Simulation summary

TiN(111), with a full layer of F in the places of the next N versus amorphous SiO2 with 4.1 OH per nm², initial uptake of MoOCl4 with no inhibitor, p_precursor = 10 Pa by transition-state theory on optB88-vdW//r2SCAN+rVV10 (no better than guessing on published processes) (remark: r2SCAN+rVV10 missed its lab check on sticking probabilities; first steps on ideal surfaces, not a film's selectivity; one patch of a glass that a learned potential made; the limits are for a further step that takes 1 s or no time; the slab has a lower form; this approach missed its lab check on selectivity) → lower limit of log10 of the uptake rate on F-covered TiN over that on SiO2 (550 °C) -2.1, upper limit of log10 of the uptake rate on F-covered TiN over that on SiO2 (550 °C) 0.0